At the r²SCAN shifted to the HSE06 gap level, Sr₂RuO₅ (space group #62) shows a refractive index along the a axis at 589 nm of 1.57, a refractive index n_b at 589 nm of 2.55 and a refractive index along the c axis at 589 nm of 1.46.
At the r²SCAN+rVV10 shifted to the HSE06 gap level, InIrF₆ (space group #12) shows a refractive index n_b at 589 nm of 1.62, a principal refractive index at 589 nm (37° from a) of 1.68 and an index of refraction at 589 nm for light polarized 49° from the c-axis of 1.78.
At the r²SCAN shifted to the HSE06 gap + SOC level, Rb₂PbP₂O₇ (space group #15) shows an index of refraction at 589 nm almost perpendicular to the ab-plane of 1.71, a principal refractive index at 589 nm (3° from a) of 1.73 and a refractive index n_b at 589 nm of 1.73.
At the r²SCAN+rVV10 shifted to the HSE06 gap level, C₃₀H₁₄F₁₀ (space group #2) shows a refractive index for 589 nm light polarised at an angle of 31° to the b-axis of 1.53, a principal refractive index at 589 nm (34° from a) of 2.00 and an index of refraction at 589 nm for light polarized 33° from the c-axis of 6.10.